Calculated properties

Compound, System, Theory, Remark, b(¹⁰⁷Ag) (A∥ = a + 2b) [MHz]
rutile SnO2, "Ag incorporated on the Sn sublattice (Ag_Sn), charge 0, spin 1/2, about C2h symmetry, nucleus: Ag with 6 O at 2.02 to 2.17 Å, part of the defect and with the most spin", DD-PBE0 on HSE06 geometries, "transition-metal guests' couplings missed their lab check; the orbital term is left out, and may be large", -24.3